Simulation summary

Compound & Symmetry & Functional & Result \\
\hline
Sc2PdGa & Pmma & DFT (r2SCAN) & number of 3d electrons per scandium atom in filled states 1.8; mean energy of the filled scandium 3d states measured from the Fermi level -2.07 eV; number of 4d electrons per palladium atom in filled states 9.2; mean energy of the filled palladium 4d states measured from the Fermi level -3.58 eV; number of 4s electrons per gallium atom in filled states 1.2; mean energy of the filled gallium 4s states measured from the Fermi level -6.61 eV \\
monoclinic Dy4O7BCl & P21/c & DFT (r2SCAN) & number of 5d electrons per dysprosium atom in filled states 1.2; DOS-weighted average of E − E_VBM over occupied Dy 5d states -2.28 eV; number of 2p electrons per boron atom in filled states 1.0; DOS-weighted average of E − E_VBM over occupied B 2p states -4.61 eV; number of 2p electrons per oxygen atom in filled states 4.9; DOS-weighted average of E − E_VBM over occupied O 2p states -1.91 eV \\
tetragonal Zn2RuY3 & P4/mmm & DFT (r2SCAN) & number of 4d electrons per yttrium atom in filled states 2.3; mean energy of the filled yttrium 4d states measured from the Fermi level -1.78 eV; number of 4d electrons per ruthenium atom in filled states 7.5; mean energy of the filled ruthenium 4d states measured from the Fermi level -1.71 eV; number of 3d electrons per zinc atom in filled states 9.9; mean energy of the filled zinc 3d states measured from the Fermi level -7.21 eV \\
orthorhombic Al3RhScY2Si2 & Amm2 & DFT (r2SCAN) & number of 4d electrons per yttrium atom in filled states 2.2; mean energy of the filled yttrium 4d states measured from the Fermi level -2.76 eV; number of 3d electrons per scandium atom in filled states 1.8; mean energy of the filled scandium 3d states measured from the Fermi level -2.20 eV; number of 4d electrons per rhodium atom in filled states 8.4; mean energy of the filled rhodium 4d states measured from the Fermi level -3.05 eV \\
hexagonal AuNaK4P2 & P63/mmc & r2SCAN+rVV10 & number of 3p electrons per potassium atom in filled states 6.0; DOS-weighted average of E − E_VBM over occupied K 3p states -14.76 eV; number of 5d electrons per gold atom in filled states 9.7; DOS-weighted average of E − E_VBM over occupied Au 5d states -4.22 eV; number of 3p electrons per phosphorus atom in filled states 4.6; DOS-weighted average of E − E_VBM over occupied P 3p states -1.20 eV \\
orthorhombic Fe2ThSiC & Cmcm & DFT (r2SCAN) & number of 6d electrons per thorium atom in filled states 2.7; number of 5f electrons per thorium atom in filled states 0.6; mean energy of the filled thorium 5f states measured from the Fermi level -2.23 eV; number of 3d electrons per iron atom in filled states 6.7; mean energy of the filled iron 3d states measured from the Fermi level -2.91 eV; number of 3p electrons per silicon atom in filled states 3.1 \\
trigonal Na5CrP2O8F2 & P-3 & r2SCAN+U & number of 2p electrons per fluorine atom in filled states 5.7; DOS-weighted average of E − E_VBM over occupied F 2p states -4.12 eV \\
Sr2La2MgMnO8 & Pmm2 & r2SCAN+U & number of 5d electrons per lanthanum atom in filled states 1.2; DOS-weighted average of E − E_VBM over occupied La 5d states -2.16 eV; number of 4f electrons per lanthanum atom in filled states 0.2; DOS-weighted average of E − E_VBM over occupied La 4f states -1.38 eV; number of 3d electrons per manganese atom in filled states 4.8; DOS-weighted average of E − E_VBM over occupied Mn 3d states -3.68 eV \\
orthorhombic InMnFrF6 & Imma & r2SCAN+U & number of 2p electrons per fluorine atom in filled states 5.7; DOS-weighted average of E − E_VBM over occupied F 2p states -4.54 eV \\
Mo9Se11 & P63/m & DFT (r2SCAN) & number of 4d electrons per molybdenum atom in filled states 5.1; mean energy of the filled molybdenum 4d states measured from the Fermi level -2.37 eV; number of 4p electrons per selenium atom in filled states 4.3; mean energy of the filled selenium 4p states measured from the Fermi level -3.03 eV \\
Y7Ru2Bi2 & Imm2 & DFT (r2SCAN) & number of 4d electrons per yttrium atom in filled states 1.9; mean energy of the filled yttrium 4d states measured from the Fermi level -1.66 eV; number of 4d electrons per ruthenium atom in filled states 7.6; mean energy of the filled ruthenium 4d states measured from the Fermi level -1.74 eV; number of 6s electrons per bismuth atom in filled states 1.6; mean energy of the filled bismuth 6s states measured from the Fermi level -10.95 eV \\
Sc2TaCo9 & R-3m & DFT (r2SCAN) & number of 3d electrons per scandium atom in filled states 2.0; mean energy of the filled scandium 3d states measured from the Fermi level -2.35 eV; number of 5d electrons per tantalum atom in filled states 4.0; mean energy of the filled tantalum 5d states measured from the Fermi level -2.70 eV; number of 3d electrons per cobalt atom in filled states 7.8; mean energy of the filled cobalt 3d states measured from the Fermi level -2.76 eV \\
triclinic C12H20AuF6N4Sb & P-1 & r2SCAN+rVV10 & number of 2p electrons per nitrogen atom in filled states 3.2; DOS-weighted average of E − E_VBM over occupied N 2p states -5.39 eV; number of 1s electrons per hydrogen atom in filled states 0.7; DOS-weighted average of E − E_VBM over occupied H 1s states -5.19 eV; number of 5d electrons per gold atom in filled states 9.5; DOS-weighted average of E − E_VBM over occupied Au 5d states -1.85 eV \\
Y2Ag2SeS3 & Cm & DFT (r2SCAN) & number of 4d electrons per silver atom in filled states 9.8; DOS-weighted average of E − E_VBM over occupied Ag 4d states -3.70 eV; number of 4d electrons per yttrium atom in filled states 1.8; number of 4p electrons per selenium atom in filled states 4.8; DOS-weighted average of E − E_VBM over occupied Se 4p states -2.62 eV; number of 3p electrons per sulfur atom in filled states 4.8 \\
cubic iridium(III) fluoride & Fd-3m & DFT (r2SCAN) & number of 5d electrons per iridium atom in filled states 6.9; DOS-weighted average of E − E_VBM over occupied Ir 5d states -2.28 eV; number of 2p electrons per fluorine atom in filled states 5.5; DOS-weighted average of E − E_VBM over occupied F 2p states -5.94 eV \\
orthorhombic SnY & Pnma & DFT (r2SCAN) & number of 4d electrons per yttrium atom in filled states 2.1; mean energy of the filled yttrium 4d states measured from the Fermi level -1.87 eV; number of 5s electrons per tin atom in filled states 1.3; mean energy of the filled tin 5s states measured from the Fermi level -7.76 eV; number of 5p electrons per tin atom in filled states 3.0; mean energy of the filled tin 5p states measured from the Fermi level -2.57 eV \\